First-principles data

PtS(101)/Sc2O3(100) interface; r2SCAN+rVV10 with HSE06 band edges; VBM of PtS relative to Sc2O3: 2.36 eV; CBM of PtS relative to Sc2O3: -1.76 eV
V2H on an α-Ga2O3(11-20) substrate; DFT-r2SCAN; energy per unit interface area: -2.01 J/m^2
Mg in place of Al, Ga or In at the interface of In0.5Al0.5As on In0.5Ga0.5As(001), 1.44×10¹⁴ per cm²; DFT-r2SCAN; E(solute at interface) − E(solute in bulk In0.5Ga0.5As): 0.03 eV; E(solute at interface) − E(solute in bulk In0.5Al0.5As): -0.11 eV; partitioning energy (bulk In0.5Al0.5As minus bulk In0.5Ga0.5As): 0.14 eV
OsTa on amorphous Al2O3; DFT-r2SCAN (remark: a learned potential made the glass); vacuum work function of the separated metal slab: 4.006 eV; work of adhesion W_ad for rigid separation: 2.965 J/m^2
Fm-3m Al(111) on I4/mcm Ta2Ni(110); r2SCAN+rVV10; work of separation per unit area: 5.09 J/m^2; minimum distance across the interface d_min: 2.36 angstrom; interfacial contact potential: -0.24 eV
TeO2(101)/Au(100) junction; r2SCAN+rVV10 (remark: this method missed its lab check); film electronic permittivity (out-of-plane): 5.25
Pnnm CaCl2(110) on R-3c FeBO3(0001); r2SCAN+rVV10 with HSE06 band edges; VBM of CaCl2 relative to FeBO3: 0.79 eV; CBM of CaCl2 relative to FeBO3: 4.11 eV
trigonal Si3N4(10-10)/Ca3PN(110) interface; r2SCAN+rVV10 with HSE06 band edges; VBM of Si3N4 relative to Ca3PN: -3.01 eV; CBM of Si3N4 relative to Ca3PN: 1.52 eV
Pt(111) on TiO2(101) (rutile structure); r2SCAN+rVV10 with HSE06 band edges; E_c − E_F at the interface: 0.88 eV [observed: Pt on TiO2 (rutile): Schottky barrier for electrons = 0.5 eV (n-type, in air)]
F-43m CdS(111)A on P63/mmc WS2(0001); r2SCAN+rVV10 with HSE06 band edges; VBM of CdS relative to WS2: -0.18 eV; CBM of CdS relative to WS2: 0.43 eV
VIr on an InP(001) substrate; r2SCAN with HSE06 band edges (remark: this method failed its lab check); E_c − E_F at the interface: 0.16 eV; E_F − E_v at the interface: 1.18 eV
amorphous SiO2/largely crystalline HfO2 with an oxide layer of Be, at 10.9×10¹⁴ cations/cm²; r2SCAN with HSE06's opening (remark: a learned potential made the glass; this method failed its lab check); computed band gap of the slab: 4.935 eV